{"formula": "excess fluorine atom in a-Ti42Si8N50", "case": "in one cell, at the highest saddle of the easiest endless path, with nearby atoms Ti 2.01, Ti 2.03, Ti 2.07, N 2.30, Ti 2.49 Å away", "xc": "r2SCAN", "remark": "a learned potential made the glass", "imaginary vibrational frequency of F in the fixed host (lowest of three modes) [cm⁻¹]": 28, "vibrational frequency of F in the fixed host (middle of three modes) [cm⁻¹]": 411, "vibrational frequency of F in the fixed host (highest of three modes) [cm⁻¹]": 544}